Q: What does r2SCAN+U+rVV10 give for Mn₃Fe₄F₁₈ [I-43m, no. 217]?
A: The crystal density is 4.42 g/cm^3 and the decomposition energy (negative if stable) is 133 meV/atom.

Q: What does DFT (r2SCAN) give for the (210) surface plane of wurtzite-derived ZnSiN₂?
A: The specific surface energy is 2.23 J/m².

Task: estimate the DFT (r2SCAN) result for Fe₃CoAl₄ [I4/mmm, no. 139].
Answer: net magnetization 0.12 μB/atom

Task: estimate the DFT (r2SCAN) result for Au2RuO3 [Pm].
Answer: formation enthalpy -0.59 eV atom⁻¹

Q: What does r2SCAN+rVV10 give for BiSc₃O₆ [P2/c, no. 13]?
A: The crystal density is 5.72 g/cm^3, the decomposition energy (negative if stable) is 78 meV/atom and the atomisation energy per atom is 6.42 eV atom⁻¹.

Task: estimate the the RPA on formation and cohesion (on r2SCAN's orbitals) result for InSe [I4/mmm, no. 139] (remark: from fcc In).
Answer: E_f (RPA) -0.57 eV atom⁻¹
In the lab, InSe (rhombohedral, R3m) shows a formation enthalpy of -118 kJ/mol (298 K).

Task: estimate the r2SCAN+rVV10 result for In₃SbS₄ [P4/mmm, no. 123].
Answer: crystal density 5.44 g/cm^3, decomposition energy (negative if stable) 258 meV/atom, atomisation energy per atom 3.29 eV atom⁻¹ and density of states at the Fermi level 0.36 per eV per atom

Q: What does r2SCAN+rVV10 give for CuSn2O3 [P-1]?
A: The formation enthalpy is -1.41 eV atom⁻¹.

Q: What does DFT (r2SCAN) give for In2NbO3 [P-3]?
A: The formation enthalpy is -1.86 eV atom⁻¹.

Q: What does r2SCAN+rVV10 give for Au2MoS4 [P21/m]?
A: The formation enthalpy is -0.42 eV atom⁻¹.

Task: estimate the DFT (r2SCAN) result for LuCo [P6₃/mmc, no. 194].
Answer: volume per atom 19.4 Å3/atom

Q: What does PET-MAD corrected by r2SCAN give for BN [P6₃/mmc, no. 194] (temperature: 1600)?
A: The thermal expansion anisotropy (α_max − α_min along the cell axes) from 300 K to 1600 K in MD with a DFT-corrected potential is 61.4 ppm/K.

Q: What does DFT (PBEsol) give for Heusler Co2TiAl [Fm-3m]?
A: The calculated bandgap is 0.00 eV.

Q: What does r2SCAN+rVV10 give for Zn3Fe2In4Te12 [I-42m]?
A: The largest atom-resolved magnetic moment is 3.43 μ_B, the net magnetization is 0.00 T and the min(E_non-FM) − EFM is -398 meV per magnetic atom.

Q: What does r2SCAN+rVV10 give for AuGeP [Cc]?
A: The volume per atom is 19.7 Å3/atom.

Task: estimate the r2SCAN+rVV10 result for Co₂Al₂S₅ [I-4, no. 82].
Answer: formation enthalpy -0.90 eV atom⁻¹

Task: estimate the r2SCAN+rVV10 result for BiGaTiS₅ [P2₁/m, no. 11].
Answer: formation enthalpy -0.92 eV atom⁻¹

Q: What does DFT (PBEsol) give for the (112) surface plane of UTi [Pmma, no. 51]?
A: The electron work function is 3.92 eV.

Q: What does r2SCAN+U give for YNiO(BO3) [Pnma]?
A: The formation enthalpy is -2.71 eV atom⁻¹.

Task: estimate the r2SCAN+rVV10 result for ZrRuF₈ [P4/mmm, no. 123].
Answer: crystal density 4.63 g/cm^3, decomposition energy (negative if stable) 212 meV/atom and atomisation energy per atom 4.78 eV atom⁻¹

Task: estimate the DFT (r2SCAN) result for Zr₂CuSi [Pnma, no. 62] (non-spin-polarized).
Answer: crystal density 6.50 g/cm^3, atomisation energy per atom 5.60 eV atom⁻¹ and density of states at the Fermi level 0.654 per eV per atom

Task: estimate the r2SCAN+rVV10 result for MnFeSe₂I [P2₁/m, no. 11].
Answer: crystal density 5.27 g/cm^3, decomposition energy (negative if stable) 75 meV/atom, atomisation energy per atom 3.60 eV atom⁻¹ and density of states at the Fermi level 0.33 per eV per atom

Task: estimate the DFT (r2SCAN) result for the (12-32) surface plane of B₆P [R-3m, no. 166] (remark: may be polar).
Answer: specific surface energy 3.10 J/m²

Q: What does DFT (r2SCAN) give for Cs₄BaI₆ [R-3c, no. 167]?
A: The volume per atom is 55.2 Å3/atom.

Q: What does DFT (r2SCAN) give for RhSCl [P3m1]?
A: The volume per atom is 20.4 Å3/atom.

Task: estimate the DFT (r2SCAN) result for ScRh₃O₆ [Pca2₁, no. 29].
Answer: formation enthalpy -1.61 eV atom⁻¹

Task: estimate the DFT (r2SCAN) result for TiCrB₂ [Pmc2₁, no. 26].
Answer: modulus of elasticity in shear 224 GPa and E 522 GPa

Task: estimate the r2SCAN+rVV10 result for Sn2Nb2O5 [P21/c].
Answer: formation enthalpy -2.22 eV atom⁻¹

Q: What does DFT (r2SCAN) give for Al₂RhO₅ [P2₁/c, no. 14]?
A: The crystal density is 5.37 g/cm^3, the decomposition energy (negative if stable) is 19 meV/atom, the atomisation energy per atom is 5.76 eV atom⁻¹ and the density of states at the Fermi level is 0.16 per eV per atom.

Q: What does r2SCAN+rVV10 give for AlZr₂Se₆ [P2₁/m, no. 11]?
A: The volume per atom is 26.8 Å3/atom.

Task: estimate the r2SCAN+U result for GaTiO₃ [P2₁/c, no. 14].
Answer: volume per atom 12.3 Å3/atom

Q: What does r2SCAN+U give for Cr2TiO6 [P42/mnm]?
A: The largest atom-resolved magnetic moment is 1.88 μ_B, the net magnetization is 0.53 T, the abs((N_↑ − N_↓)/(N_↑ + N_↓)) at EF is 100 % and the min(E_non-FM) − EFM is 52 meV per magnetic atom.